Computed values

formula & case & theory & remark & result \\
\hline
amorphous InGaZnO4 (cooled at 3 K/ps) & Ga atom (neighbours O at 1.82, 1.83 and 1.89 Å; H at 1.63 Å; nearest metal Ga at 3.11 Å; 1.63 Å from the defect) at an O vacancy holding one H (charge +1; as H on metal; the missing O was bonded to 1 Ga and 3 Zn; nearest metals Ga at 1.8 Å, Zn at 1.9 Å, Zn at 2.9 Å, Zn at 3.1 Å and Ga at 3.3 Å) & r2SCAN meta-GGA & such values missed their lab check; a learned potential made the glass; includes a lasting rearrangement of the glass & ⁷¹Ga quadrupole coupling constant (C_Q) 13.9 MHz; quadrupole asymmetry parameter η 0.79 \\
the gas-phase reaction Cu(P(CH3)3)(acac) → Cu(P(CH3)3) + acac & acac: acetylacetonate & a collision-limit estimate on ωB97M-V//PBE0-D3(BJ) with Lindemann falloff & not checked against measurements & upper bound on the rate constant as log10(k/s⁻¹), 300 °C, 100 Pa N$_{2}$ -18.5 \\
beta-SiC & carbon–silicon divacancy (VC–VSi), 3C polytype, charge +1, spin 3/2, about C3v symmetry, nucleus: Si with 4 C at 1.88 to 1.89 Å, 4.61 Å from the atom with the most spin, mean of 6 alike & HSE06 hybrid DFT & a state with opposed spins is lower; not HSE06's ground state; the isotropic part lacks core polarization & ²⁹Si principal hyperfine coupling constant (smallest in magnitude) -1.62 MHz; intermediate-magnitude principal value of the ²⁹Si hyperfine tensor -1.68 MHz; ²⁹Si HF tensor principal value A$_{ii}$ (largest in magnitude) -2.98 MHz \\
N_O in amorphous In-Ga-Zn-O (In:Ga:Zn = 2:3:1) & O site with bonds of 1.91 Å to Ga, 1.95 and 1.98 Å to Zn and 2.20 Å to In before substitution & r2SCAN meta-GGA & a learned potential made the glass; not checked against measurements, and a related check on crystals missed; a single hole may be bound too weakly; one site in one model & (0/-) thermodynamic transition level below the conduction band edge 0.89 eV; (0/-) thermodynamic transition level above the valence band edge 0.71 eV \\